A nanosheet of PbI₂ (lead iodide) (Cmce) (1 layer) was studied in rev-vdW-DF2, where its ionization energy equals 6.5 eV.
Within PBE+D3, ordered AlSb₀.₅As₀.₅ (P-4m2) is found to have a max. Γ phonon freq. (computed cell) of 366.0 1/cm and a ΔH_mix relative to AlAs (F-43m) and AlSb (F-43m) of 34.50 meV/atom.
a L10 iron platinum(110) slab (P4/mmm) (9.5 Å film) was studied in WC, where its total magnetic moment per atom equals 1.7 μ_B/atom.
Within GGA-PBE, ZnCdHfSnO₆ (R3) is found to have a computed band gap E_g of 2.2 eV.